Calculated properties

Task: estimate the PET-OMAD-S (machine-learned potential) result for HfGeSi2O8 in P3.
Answer: lowest zone-centre optic mode frequency (negative when imaginary) -41.15 cm-1

Task: estimate the PET-MAD-S 1.6 (machine-learned potential) result for Hf2Ti2BiSb in I4mm.
Answer: lowest zone-centre optic mode frequency (negative when imaginary) 57.91 cm-1

Q: What does PET-OMat-S (machine-learned potential) give for NaCaTlGe in F-43m?
A: The lowest zone-centre optic mode frequency (negative when imaginary) is 33.70 cm-1.

Task: estimate the PET-OMat-S (machine-learned potential) result for Co3Ni5 in P4/mmm.
Answer: lowest zone-centre optic mode frequency (negative when imaginary) 85.81 cm-1

Task: estimate the PET-OMat-S (machine-learned potential) result for PtCo3Ag3Cu in P-4m2.
Answer: lowest zone-centre optic mode frequency (negative when imaginary) 76.18 cm-1

Task: estimate the MACE-MPA-0 (machine-learned potential) result for Al2Ge2O7 in P43212.
Answer: lowest zone-centre optic mode frequency (negative when imaginary) -135.9 cm-1

Task: estimate the MACE-MPA-0 (machine-learned potential) result for LaMgPO in R-3m.
Answer: lowest zone-centre optic mode frequency (negative when imaginary) 79.18 cm-1

Q: What does DFT (PBEsol) give for Hf3TiBi2As2 in P3m1?
A: The lowest zone-centre optic mode frequency (negative when imaginary) is 68.18 cm-1.

Task: estimate the MACE-MPA-0 (machine-learned potential) result for Ta3Co3Al2 in R32.
Answer: lowest zone-centre optic mode frequency (negative when imaginary) 50.62 cm-1

Task: estimate the SevenNet-0 (machine-learned potential) result for Pt5Cu7 in Cm.
Answer: lowest zone-centre optic mode frequency (negative when imaginary) 68.37 cm-1

Q: What does PET-MAD-S 1.6 (machine-learned potential) give for Nb3AlN in Cmcm?
A: The lowest zone-centre optic mode frequency (negative when imaginary) is 114.3 cm-1.

Task: estimate the MACE-MPA-0 (machine-learned potential) result for Mg2Lu3In in Cmmm.
Answer: lowest zone-centre optic mode frequency (negative when imaginary) 31.67 cm-1

Q: What does SevenNet-0 (machine-learned potential) give for La2PbZrO6 in R3?
A: The lowest zone-centre optic mode frequency (negative when imaginary) is 70.38 cm-1.

Task: estimate the MACE-MPA-0 (machine-learned potential) result for Ti5WPt4 in P4/mmm.
Answer: lowest zone-centre optic mode frequency (negative when imaginary) 45.79 cm-1

Task: estimate the MACE-MPA-0 (machine-learned potential) result for RbNaZnSe2 in C2/c.
Answer: lowest zone-centre optic mode frequency (negative when imaginary) 32.19 cm-1

Q: What does DFT (PBEsol) give for Cs2RuF6 in P-3m1?
A: The lowest zone-centre optic mode frequency (negative when imaginary) is 51.56 cm-1.

Q: What does DFT (PBEsol) give for Mn6AlGe in P-6m2 (remark: not the ground state)?
A: The lowest zone-centre optic mode frequency (negative when imaginary) is 73.55 cm-1.

Task: estimate the PET-MAD-S 1.6 (machine-learned potential) result for Cs2MgSnTe4 in I-42m.
Answer: lowest zone-centre optic mode frequency (negative when imaginary) 40.46 cm-1

Task: estimate the r2SCAN meta-GGA result for C40 CrSi2 in P6222 (-0.5% strain applied along the [0001] axis).
Answer: lowest zone-centre optic mode frequency (negative when imaginary) 210.6 cm-1

Task: estimate the DFT (PBEsol) result for BaSiV2O8 in P-3m1 (remark: doubtful: two programs disagree under PBEsol).
Answer: lowest zone-centre optic mode frequency (negative when imaginary) -39.25 cm-1

Q: What does MACE-MPA-0+D3(BJ) (machine-learned potential) give for La2LuAlO6 in I4/m?
A: The lowest zone-centre optic mode frequency (negative when imaginary) is -138.5 cm-1.

Q: What does DFT (PBEsol) give for Nb2V2B3 in C2/m?
A: The lowest zone-centre optic mode frequency (negative when imaginary) is 172.1 cm-1.

Q: What does SevenNet-0 (machine-learned potential) give for Ni2AgS4 in Fd-3m?
A: The lowest zone-centre optic mode frequency (negative when imaginary) is 62.55 cm-1.

Task: estimate the PET-OMat-S (machine-learned potential) result for Au2SnBi in P-6m2.
Answer: lowest zone-centre optic mode frequency (negative when imaginary) 45.77 cm-1

Task: estimate the PET-MAD-S 1.6 (machine-learned potential) result for Ba4SiI4 in C2/m.
Answer: lowest zone-centre optic mode frequency (negative when imaginary) 29.58 cm-1

Q: What does SevenNet-l3i5 (machine-learned potential) give for Sc2TaNbO8 in P2?
A: The lowest zone-centre optic mode frequency (negative when imaginary) is 115.7 cm-1.

Task: estimate the r2SCAN meta-GGA result for CoRh4Ni2Cu in P4mm (remark: doubtful).
Answer: lowest zone-centre optic mode frequency (negative when imaginary) 73.05 cm-1

Q: What does r2SCAN+D3(BJ) give for naphthalene (C10H8)?
A: The lowest zone-centre optic mode frequency (negative when imaginary) is 61.84 cm-1.

Task: estimate the DFT (PBEsol) result for PtGe4 in P3121.
Answer: lowest zone-centre optic mode frequency (negative when imaginary) 66.34 cm-1

Q: What does PET-OMat-S (machine-learned potential) give for FeGe2SeTe2 in Immm (remark: not the ground state)?
A: The lowest zone-centre optic mode frequency (negative when imaginary) is -117.0 cm-1.

Q: What does MACE-MPA-0 (machine-learned potential) give for ZrFeNi6 in P4/mmm?
A: The lowest zone-centre optic mode frequency (negative when imaginary) is 128.6 cm-1.

Task: estimate the PET-MAD-S 1.6+D3(BJ) (machine-learned potential) result for CsK2F3 in P-3m1.
Answer: lowest zone-centre optic mode frequency (negative when imaginary) 62.41 cm-1